vulcanite CuTe (Pmmn) / rVV10 / calculated band gap: 0.00 eV
trigonal ordered Mg0.5Zn0.5S0.75Se0.25 (#156), +2% uniaxial strain along [11-20], other dimensions held / r2SCAN+D4 / calculated band gap: 2.34 eV